PBEsol predicts that the (110) surface of zinc-blende HgSe in F-43m (13.1 Å film) has an avg. NN distance rNN of 2.605 Å, an extent of the slab's atomic coordinates along the surface normal of 11.27 Å and a shortest interatomic distance of 2.594 Å. PBEsol predicts that the hexagonal CdSe(11-20) surface (d_slab = 6.5 Å) has an avg. NN distance rNN of 2.589 Å, an extent of the slab's atomic coordinates along the surface normal of 4.633 Å and a shortest interatomic distance of 2.565 Å. PBEsol predicts that the CdI2-type NiTe2(11-20) surface (d_slab = 9.6 Å) has an avg. NN distance rNN of 2.474 Å, an extent of the slab's atomic coordinates along the surface normal of 7.720 Å and a shortest interatomic distance of 2.446 Å. PBEsol gives the (100) surface of TiVO4 in Cmmm (9.7 Å film) an avg. NN distance rNN of 1.853 Å, an extent of the slab's atomic coordinates along the surface normal of 8.907 Å and a shortest interatomic distance of 1.767 Å. PBE gives the Cu3Au-type Ir3Zr(111) surface (d_slab = 9.2 Å) an avg. NN distance rNN of 2.750 Å, an extent of the slab's atomic coordinates along the surface normal of 6.853 Å and a shortest interatomic distance of 2.730 Å. PBE gives the (010) surface of FeB-type HfSi in Pnma (5.7 Å film) an avg. NN distance rNN of 2.545 Å, an extent of the slab's atomic coordinates along the surface normal of 4.018 Å and a shortest interatomic distance of 2.433 Å. PBE predicts that a film, in (001) orientation, of Cu2Sb (≈12 Å thick, Sb → As substitution at the outermost Sb sites) has an avg. NN distance rNN of 2.564 Å, a thickness t measured between outermost atomic centres of 9.466 Å and a nearest-neighbor distance between a substituted site and the rest of the film of 2.586 Å. PBEsol predicts that the (001) surface of ScB12 in Fm-3m (3.7 Å film) has an avg. NN distance rNN of 1.732 Å, an extent of the slab's atomic coordinates along the surface normal of 2.474 Å and a shortest interatomic distance of 1.643 Å. PBEsol predicts that the hexagonal Sn3Hg(0001) surface in P63/mmc (d_slab = 5.5 Å) has an avg. NN distance rNN of 3.212 Å, an extent of the slab's atomic coordinates along the surface normal of 2.728 Å and a shortest interatomic distance of 3.195 Å. PBEsol gives the orthorhombic W2NbTaO8(010) surface in Cmm2 (d_slab = 3.5 Å) an avg. NN distance rNN of 1.947 Å, an extent of the slab's atomic coordinates along the surface normal of 2.617 Å and a shortest interatomic distance of 1.894 Å. PBE gives the (100) surface of ScZr3Si4 in Imm2 (9.5 Å film) an avg. NN distance rNN of 2.582 Å, an extent of the slab's atomic coordinates along the surface normal of 7.896 Å and a shortest interatomic distance of 2.397 Å. PBEsol predicts that the fluorite-type Ga2Pt(110) surface in Fm-3m (d_slab = 10.5 Å) has an avg. NN distance rNN of 2.543 Å, an extent of the slab's atomic coordinates along the surface normal of 8.294 Å and a shortest interatomic distance of 2.531 Å. PBE+D3(BJ) predicts that a sheet of Sb2S2BrI in Pmn21 (1 layer) has an avg. NN distance rNN of 2.659 Å, a thickness t measured between outermost atomic centres of 6.891 Å, a cell length a of 4.008 Å and a lattice constant b of 9.916 Å. PBE gives the orthorhombic PdCoAs(010) surface in Pnma (d_slab = 3.7 Å) an avg. NN distance rNN of 2.380 Å, an extent of the slab's atomic coordinates along the surface normal of 2.067 Å and a shortest interatomic distance of 2.307 Å. r2SCAN predicts that the Na3As-type Na3Sb(0001) surface (d_slab = 9.5 Å) has an avg. NN distance rNN of 3.074 Å, an extent of the slab's atomic coordinates along the surface normal of 7.605 Å and a shortest interatomic distance of 3.072 Å. r2SCAN predicts that the tetragonal CdBaPF(100) surface in P4/nmm (d_slab = 13.1 Å) has an avg. NN distance rNN of 2.600 Å, an extent of the slab's atomic coordinates along the surface normal of 10.90 Å and a shortest interatomic distance of 2.497 Å. PBE gives the (11-20) surface of ZnHgTe2 in R3m (6.8 Å film) an avg. NN distance rNN of 2.686 Å, an extent of the slab's atomic coordinates along the surface normal of 5.080 Å and a shortest interatomic distance of 2.624 Å. PBEsol gives a 2D sheet of Ti3GeS4Se4 an avg. NN distance rNN of 2.424 Å, a thickness t measured between outermost atomic centres of 3.012 Å, a cell length a of 6.939 Å, an average distance between Ti and its 6 nearest neighbours of 2.479 Å and an average distance between Ge and its 6 nearest neighbours of 2.497 Å. PBE predicts that the rhombohedral InCuO2(11-20) surface in R3m (d_slab = 3.5 Å) has an avg. NN distance rNN of 1.955 Å, an extent of the slab's atomic coordinates along the surface normal of 2.143 Å and a shortest interatomic distance of 1.869 Å. PBEsol gives the monoclinic AlGa2P2As(010) surface in Cm (d_slab = 7.8 Å) an avg. NN distance rNN of 2.350 Å, an extent of the slab's atomic coordinates along the surface normal of 6.478 Å and a shortest interatomic distance of 2.322 Å. r2SCAN gives the (001) surface of neighborite (MgNaF3) (d_slab = 10.7 Å) an avg. NN distance rNN of 2.015 Å, an extent of the slab's atomic coordinates along the surface normal of 9.765 Å and a shortest interatomic distance of 1.890 Å. PBEsol gives the tetragonal Fe2BaPAs(100) surface in I4mm (d_slab = 5.8 Å) (remark: doubtful) an avg. NN distance rNN of 2.406 Å, an extent of the slab's atomic coordinates along the surface normal of 4.325 Å and a shortest interatomic distance of 2.105 Å. PBE gives the tetragonal TiHf3C2N2(110) surface in P4mm (d_slab = 6.8 Å) an avg. NN distance rNN of 2.178 Å, an extent of the slab's atomic coordinates along the surface normal of 4.738 Å and a shortest interatomic distance of 2.020 Å. PBE gives the monoclinic ordered Ta0.5Nb0.5Ga3(010) surface in C2/m (d_slab = 9.6 Å) an avg. NN distance rNN of 2.674 Å, an extent of the slab's atomic coordinates along the surface normal of 7.928 Å and a shortest interatomic distance of 2.606 Å.